Formula, Symmetry, System, Method, Remark, Mean density of states in a window of roughly ±0.2 eV centred on E_F [states/eV per atom]
CaLaSn4, No. 216, -, PBEsol+D3(BJ), doubtful, 0.754
ScPd6Sb, No. 123, "biaxial ε_∥ = +2.4%, (100) plane", LAK, -, 0.375